Calculated properties

[LDA] orthorhombic CaMnOS (space group Cmc2₁, orthorhombic), (100) slab, 9.4 Å slab (remark: not the ground state): IP = 3.6 eV
[r²SCAN] BaZnGa (space group P63/mmc), (11-20) surface, 10.9 Å film: E_surf = 0.7 J/m²